{"formula": "Al4PSb2As", "sg": "I-4", "xc": "MACE-MPA-0 (machine-learned potential)", "polycrystalline longitudinal sound velocity [km s⁻¹]": 5.403, "transverse sound velocity v_t of the polycrystalline aggregate [km s⁻¹]": 2.939, "elastic Debye temperature θ_D [K]": 332.1}
{"formula": "Sc2AsPO8", "sg": "I-4m2", "xc": "r2SCAN", "polycrystalline longitudinal sound velocity [km s⁻¹]": 8.196, "transverse sound velocity v_t of the polycrystalline aggregate [km s⁻¹]": 4.451, "elastic Debye temperature θ_D [K]": 664.3}
{"formula": "half-Heusler ZnLiP", "xc": "BLYP", "polycrystalline longitudinal sound velocity [km s⁻¹]": 5.778, "transverse sound velocity v_t of the polycrystalline aggregate [km s⁻¹]": 3.608, "elastic Debye temperature θ_D [K]": 462.6}
{"formula": "InYSi2O7", "sg": "C2", "xc": "PBEsol", "polycrystalline longitudinal sound velocity [km s⁻¹]": 7.072, "transverse sound velocity v_t of the polycrystalline aggregate [km s⁻¹]": 3.615, "elastic Debye temperature θ_D [K]": 520.0}
{"formula": "rock-salt PbSe", "sg": "Fm-3m", "xc": "PET-OMat-S (machine-learned potential)", "polycrystalline longitudinal sound velocity [km s⁻¹]": 3.024, "transverse sound velocity v_t of the polycrystalline aggregate [km s⁻¹]": 1.682, "elastic Debye temperature θ_D [K]": 179.4, "experimental value": "longitudinal speed of sound 3220 m/s (NaCl type), transverse speed of sound 1750 m/s (300 K, ultrasonic pulse-echo), Debye temperature 138 K (cubic, single crystal)"}
{"formula": "In2Al4As5P", "sg": "Cm", "xc": "PET-OMat-S (machine-learned potential)", "polycrystalline longitudinal sound velocity [km s⁻¹]": 5.140, "transverse sound velocity v_t of the polycrystalline aggregate [km s⁻¹]": 2.910, "elastic Debye temperature θ_D [K]": 330.2}
{"formula": "indium gallium aluminum arsenide In3GaAl2As6", "sg": "Pm", "xc": "PET-OMat-S (machine-learned potential)", "polycrystalline longitudinal sound velocity [km s⁻¹]": 4.467, "transverse sound velocity v_t of the polycrystalline aggregate [km s⁻¹]": 2.515, "elastic Debye temperature θ_D [K]": 279.3}
{"formula": "FeTi", "sg": "Pm-3m", "xc": "EAM (force field)", "polycrystalline longitudinal sound velocity [km s⁻¹]": 5.929, "transverse sound velocity v_t of the polycrystalline aggregate [km s⁻¹]": 3.014, "elastic Debye temperature θ_D [K]": 416.6, "experimental value": "Debye temperature 529 K (CsCl type, Mossbauer lattice temperature from 78-295 K slope, bare Fe atom mass assumed, 57Fe Mossbauer recoil-free fraction)"}